NiSb4TbZr in Pmm2, orthorhombic (element: Ni) was studied in PBEsol, harmonic, where its PBEsol rms displacement of Ni along one axis at 298 K equals 0.086 Å.